Simulation summary

Q: What does DFT (PBEsol) give for the band of the symmetric C-H stretch of CH3 bonded to two Al (one mode per cell) at the reacting site after the step O-SiMe3* + Al2Me6 → O-Al2Me5* + SiMe4 (earlier: SiMe3(NMe2) binds at O-H and loses NMe2 as HNMe2) on α-cristobalite SiO2(101) surface with 4.9 single silanol groups per nm² (1.6 nm² cell) (remark: not checked against measurements; the product may have lower forms; rough, from few k-points)?
A: The IR band intensity per simulation cell (sum over both field directions parallel to the surface) is 14 km/mol.